DFT (r2SCAN) predicts that tetragonal Ti$_{2}$MoP$_{2}$ [P4/mbm, no. 127] has a quadrupole coupling size (Mo) of 0.745 MHz, a highest NQR line (Mo) of 0.224 MHz, a field gradient Vzz (P) of 4.62 ×10²¹ V/m² and a field gradient's asymmetry (P) of 0.12. DFT (r2SCAN) predicts that SrRuO3 [R-3c] has a quadrupole coupling size (Ru) of 9.80 MHz, a highest NQR line (Ru) of 2.94 MHz, a field gradient Vzz (O) of 10.1 ×10²¹ V/m², a field gradient's asymmetry (O) of 0.02, a quadrupole coupling size (O) of 6.25 MHz and a highest NQR line (O) of 1.87 MHz. r2SCAN+U predicts that tetragonal RbBa$_{2}$V$_{2}$F$_{11}$ [I4/mmm, no. 139] has a quadrupole coupling size (Ba) of 13.7 MHz, a highest NQR line (Ba) of 6.87 MHz, a field gradient Vzz (V) of -10.1 ×10²¹ V/m², a field gradient's asymmetry (V) of 0.00, a quadrupole coupling size (V) of 12.7 MHz and a highest NQR line (V) of 2.71 MHz. DFT (r2SCAN) predicts that monoclinic HfTaO$_{3}$N [P2$_{1}$, no. 4] has a quadrupole coupling size (Ta) of 1872 MHz, a highest NQR line (Ta) of 386 MHz, a field gradient Vzz (N) of -1.35 ×10²¹ V/m², a field gradient's asymmetry (N) of 0.98, a quadrupole coupling size (N) of 0.665 MHz and a highest NQR line (N) of 0.662 MHz. DFT (r2SCAN) predicts that tetragonal CaPd$_{7}$Sb$_{2}$ [I4/mmm, no. 139] has a quadrupole coupling size (Sb) of 73.5 MHz and a highest NQR line (Sb) of 22.1 MHz. r2SCAN+rVV10 gives KSrYCl6 [P-31c] a quadrupole coupling size (Cl) of 6.42 MHz and a highest NQR line (Cl) of 3.65 MHz. DFT (r2SCAN) predicts that orthorhombic CrNiPt [Imm2, no. 44] has a quadrupole coupling size (Ni) of 4.91 MHz and a highest NQR line (Ni) of 2.74 MHz. DFT (r2SCAN) predicts that tetragonal CrMn$_{2}$GaC [P4/mmm, no. 123] has a quadrupole coupling size (Mn) of 85.8 MHz, a highest NQR line (Mn) of 25.5 MHz, a field gradient Vzz (Ga) of -2.71 ×10²¹ V/m², a field gradient's asymmetry (Ga) of 0.26, a quadrupole coupling size (Ga) of 11.2 MHz and a highest NQR line (Ga) of 5.66 MHz. r2SCAN+rVV10 predicts that triclinic C$_{15}$H$_{13}$ClN$_{2}$O$_{2}$S [P$\bar{1}$, no. 2] has a quadrupole coupling size (Cl) of 71.6 MHz and a highest NQR line (Cl) of 36.0 MHz. DFT (r2SCAN) predicts that tetragonal LaAuN [P4/nmm, no. 129] has a quadrupole coupling size (N) of 2.56 MHz and a highest NQR line (N) of 1.92 MHz. DFT (r2SCAN) gives hexagonal Li$_{2}$TaNbO$_{4}$ [P$\bar{6}$m2, no. 187] a quadrupole coupling size (Ta) of 1148 MHz, a highest NQR line (Ta) of 246 MHz, a field gradient Vzz (Nb) of 3.17 ×10²¹ V/m², a field gradient's asymmetry (Nb) of 0.00, a quadrupole coupling size (Nb) of 24.5 MHz and a highest NQR line (Nb) of 4.09 MHz. DFT (r2SCAN) gives Sc2Cr2Co15 [R-3m] a quadrupole coupling size (Cr) of 17.0 MHz and a highest NQR line (Cr) of 8.50 MHz. DFT (r2SCAN) gives hexagonal InTi$_{4}$N$_{2}$S [P$\bar{6}$m2, no. 187] a quadrupole coupling size (N) of 0.024 MHz, a highest NQR line (N) of 0.018 MHz, a field gradient Vzz (S) of 3.22 ×10²¹ V/m², a field gradient's asymmetry (S) of 0.00, a quadrupole coupling size (S) of 5.40 MHz and a highest NQR line (S) of 2.70 MHz. r2SCAN+rVV10 gives orthorhombic KLiAg$_{2}$I$_{4}$ [I222, no. 23] a quadrupole coupling size (I) of 486 MHz and a highest NQR line (I) of 144 MHz. DFT (r2SCAN) predicts that orthorhombic CaCuO(AsO$_{4}$) [P2$_{1}$2$_{1}$2$_{1}$, no. 19] has a quadrupole coupling size (Cu) of 100 MHz, a highest NQR line (Cu) of 50.7 MHz, a field gradient Vzz (As) of 14.0 ×10²¹ V/m², a field gradient's asymmetry (As) of 0.23, a quadrupole coupling size (As) of 105 MHz and a highest NQR line (As) of 53.0 MHz. r2SCAN+U gives monoclinic SrLaNiRuO$_{6}$ [Pc, no. 7] a quadrupole coupling size (La) of 49.6 MHz, a highest NQR line (La) of 9.96 MHz, a field gradient Vzz (Ni) of -0.24 ×10²¹ V/m², a field gradient's asymmetry (Ni) of 0.58, a quadrupole coupling size (Ni) of 0.933 MHz and a highest NQR line (Ni) of 0.492 MHz.